Formula & System & Theory & Remark & log10 of the net rate per site in s⁻¹ at 150 °C, ignoring competing reactions & log10 of the net rate per site in s⁻¹ at 250 °C, ignoring competing reactions & log10 of the net rate per site in s⁻¹ at 350 °C, ignoring competing reactions \\
\hline
amorphous SiO2 with 4.1 OH per nm² & reaction O-H* + Ru(cymene)(chd) → O-Ru(cymene)(chd·H)* (Ru(cymene)(chd) = (1,3-cyclohexadiene)(p-cymene)ruthenium) at a full inhibitor layer of (dimethylamino)trimethylsilane (bound by SiMe3(NMe2) + H* → SiC3H9* + C2H7N; 2.8 per nm²), less one molecule per cell,, 1.45 nm² cell, gas at 10 Pa & transition-state theory on optB88-vdW//r²SCAN+rVV10 & not checked against measurements; an unconfirmed saddle; one patch of a glass that a learned potential made; the product can fall back, so it assumes a further step that takes 1 s; the slab has a lower form; with estimated vibrations & -12.7 & -13.4 & -13.9 \\